Simulation summary

formula, symmetry, case, method, calculated minimum direct band gap [eV]
La2GeBr2, P-3m1, +3.38% shear strain between [1-100] and [11-20], rev-vdW-DF2, 0.279
CH7Ga3O, "P-1, #2", "-3.6% biaxial strain in the (010) plane, other dimensions held", HSE06+D3(BJ), 3.637
ZrSe2O6, P-3m1, +1.5% biaxial strain in the (0001) plane, DFT-r2SCAN, 4.555
BaGe4O9, "P321, #150", -, vdW-DF-cx, 3.351
ordered PbCdS1.5Se0.5, "Pmm2, #25", -, TASK, 2.182
C24H18N6, "P-1, #2", at 1.5 GPa, HSE06+D3(BJ), 0.549
CdI2-type SiS2, -, +4.5% shear strain between [0001] and [11-20], DFT-r2SCAN, 2.272
HgB2GeO6, "R-3, #148", -0.75% biaxial strain in the (11-20) plane, MS-PBEl, 2.588
fergusonite LuNbO4, -, -, DFT-r2SCAN, 4.181
Ca5P8, "C2/m, #12", -1% biaxial strain in the (001) plane, DFT-PBEsol, 0.941
C12H8O4S4, C2221, -2.4% biaxial strain in the (001) plane, HSE06+D3(BJ), 2.518
Sc3In2N5, Immm, +3% biaxial strain in the (100) plane, HSEsol, 1.788
CaO2, C2/c, -, DFT-HSE06, 5.425
K3AlF6, Fm-3m, started as Immm, DSH, 12.89
TlNbOBr4, "C2, #5", +1.6% biaxial strain in the (010) plane, DFT-HSE06, 2.181
PbCd4Se5, "R3m, #160", -, DFT-r2SCAN, 1.302